First-principles data

r²SCAN+rVV10 gives a film of tetragonal CsN3 (112) on trigonal Er2O2Se (01-11) a work of separation of 0.51 J/m², a shortest distance across of 2.45 Å and an interface dipole of -1.73 eV.
r²SCAN+rVV10 gives a film of tetragonal AgGaSe2 (101) on tetragonal AgInS2 (101) a work of separation of 1.09 J/m², a shortest distance across of 2.53 Å and an interface dipole of -0.31 eV.
HSE06 with r²SCAN's spin-orbit shift predicts that the 2D heterostructure GaSe/MgPSe3 has a theoretical lower sheet's gap of 3.039 eV and a theoretical upper sheet's gap of 2.983 eV.
a dielectric-dependent hybrid+SOC gives the junction between BaTiO3 and SrZr0.25Sn0.75O3, strained to BaTiO3 (001) a hole barrier from the first layer into the second of 0.991 eV, a theoretical first layer's gap of 3.187 eV and a theoretical second layer's gap of 5.575 eV.